DFT-PBE gives orthorhombic TiHfPb₂O₆ in Pmm2, no. 25 (under biaxial strain of +2.4% in the (001) plane, other dimensions fixed) a theoretical band gap of 2.27 eV.
DFT-PBEsol predicts that TiSiO4 in C2 (-1% biaxial strain in the (010) plane) (remark: doubtful) has a hole mass (harmonic mean over directions) of 2.141 m_e.
DFT-PBEsol predicts that SbSe2 in C2/c has a mean distance from the Se site to its first shell of neighbours of 2.727 Å.
DFT-PBE predicts that RuCo4 in I4/mmm (at 3 GPa) has a density of states within about 0.2 eV of the Fermi level of 1.393 states/eV per atom, a spin polarisation near the Fermi level of -35.25 % and a largest spin moment on one atom of 1.695 μB.
DFT-PBE gives In2BAlN4 in I-42m a mean electron mass of 0.14 electron masses.
DFT-PBEsol predicts that monoclinic NiCo₃Si₈ in C2/m, no. 12 (ε_[001] = -2.4%, uniaxial) has a density of states within about 0.4 eV of the Fermi level of 0.263 states/eV per atom, an energy relative to the unstrained cell of 4.932 meV/atom and a uniaxial stress, positive in tension of -5.340 GPa.
DFT-PBE predicts that B2 AlPd (-0.5% isotropic strain within the (110) plane) (remark: without LO-TO splitting) has a top optical phonon of 233 cm⁻¹.
DFT-PBE predicts that orthorhombic MnAsP₄ in Pna2₁, no. 33 has a net moment of 0.00 μB per atom.